Computed values

Task: estimate the r2SCAN meta-GGA result for Sc3Al3SiN5 (Cm) (middle pair).
Answer: computed gap between filled and empty levels 0.000 eV

Task: estimate the MACE-MPA-0 (machine-learned potential) result for Mn2Ge (manganese germanide) (I4/mmm).
Answer: formation energy -0.08 eV per atom